Calculated properties

orthorhombic NbNi (Pmma, orthorhombic) was studied in PET-OMat-S (machine-learned potential), where its frequency of the lowest Γ-point optical mode (negative values denote imaginary frequencies) equals -31.34 cm-1.

cubic AlGaPtRu (F-43m, cubic) was studied in HSE06, where its D(E) averaged from about 0.2 eV below to about 0.2 eV above EF equals 0.240 states/eV per atom, its ⟨vF⟩ equals 5.395 10⁵ m/s, its arithmetic mean of the Voigt and Reuss shear moduli equals 89.49 GPa, its aggregate Young's modulus Y (VRH) equals 236.8 GPa, its elastic stiffness constant C11 equals 316.7 GPa and its elastic stiffness constant C12 equals 176.2 GPa.